Relaxed structures from a DFT study of cleavage through a sheet of Si on N sites in the (10-10) plane of TaN (P-6m2); WC-type structure, 2.95 Si per nm² or 1 per 4 primitive cells of the plane, neutral cell, cut between atomic planes 1.70 Å apart, with N outermost on one side and Ta on the other

They can include metastable forms, forms that only their symmetry keeps from distorting, and reference structures, such as a clean host or a free molecule. Many lattices were held, and may come from another functional. Learned potentials proposed many of the starting structures, and made any amorphous part.

A slab (19 N, 1 Si and 20 Ta atoms), relaxed in r2SCAN with the first 8 atoms held:
40
Lattice="0 -5.8717 0 5.7692 -2.9358 0 0 0 23.5" pbc="T T F"
Ta 0 -4.404 11.335
Ta 2.884 -4.404 11.335
Ta 0 -1.468 11.335
Ta 2.884 -1.468 11.335
N 1.442 -5.872 12.183
N 4.327 -5.872 12.183
N 1.442 -2.936 12.183
N 4.327 -2.936 12.183
Si 0 0 4.829
N 2.918 -5.872 6.117
N 2.85 -2.936 6.117
N 0 -2.936 6.231
Ta 4.315 -7.325 6.419
Ta 1.453 -4.389 6.419
Ta 4.315 -4.419 6.419
Ta 1.453 -1.483 6.419
Ta 0 -2.936 8.735
Ta 2.881 -5.872 8.766
Ta 2.888 -2.936 8.766
Ta 0 0 8.777
N 4.332 -7.336 9.651
N 1.437 -4.4 9.651
N 4.332 -4.408 9.651
N 1.437 -1.472 9.651
Ta 2.884 -5.872 13.889
Ta 0 -2.936 13.887
Ta 2.884 -2.936 13.889
Ta 0 0 13.89
N 4.327 -7.34 14.728
N 1.442 -4.404 14.728
N 4.327 -4.404 14.728
N 1.442 -1.468 14.728
Ta 0 -4.405 16.488
Ta 2.884 -4.404 16.489
Ta 0 -1.468 16.488
Ta 2.884 -1.468 16.489
N 1.442 -5.872 17.087
N 4.327 -5.872 17.085
N 1.442 -2.936 17.085
N 4.326 -2.936 17.087

A periodic cell of the crystal with a sheet of the guest (19 N, 1 Si and 20 Ta atoms), relaxed in r2SCAN with its height free:
40
Lattice="0 -5.8717 0 5.7692 -2.9358 0 0 -1.4679 12.9101" pbc="T T T"
Ta 2.899 -4.404 0.864
Ta 5.755 -4.404 0.864
Ta 2.832 -7.34 0.991
Ta 0.052 -4.404 0.991
N 1.442 -5.872 1.772
N 4.327 -5.865 1.788
N 1.442 -2.936 1.772
N 4.327 -2.942 1.788
Ta 5.767 -8.813 3.475
Ta 2.887 -5.866 3.475
Ta 5.767 -5.866 3.475
Ta 2.886 -2.942 3.475
N 4.327 -7.34 4.327
N 1.443 -4.404 4.323
N 4.327 -4.403 4.325
N 1.442 -1.468 4.323
Ta 2.884 -7.342 6.018
Ta 0 -4.406 6.018
Ta 2.884 -4.402 6.02
Ta 0.001 -1.466 6.02
N 4.327 -8.807 6.872
N 1.44 -5.872 6.867
N 4.327 -5.872 6.862
N 1.444 -2.936 6.867
Ta 5.765 -8.808 8.578
Ta 2.886 -5.871 8.552
Ta 5.768 -5.871 8.552
Ta 2.889 -2.936 8.578
N 1.442 -7.34 9.396
N 4.327 -7.32 9.411
N 1.442 -4.404 9.396
N 4.327 -4.423 9.411
Ta 2.843 -7.275 11.124
Ta 2.843 -4.467 11.124
Ta 0.041 -4.34 11.124
Ta 0.042 -1.531 11.124
N 4.327 -5.871 12.011
Si 4.327 -8.807 12.095
N 1.466 -5.872 12.078
N 1.419 -2.936 12.078
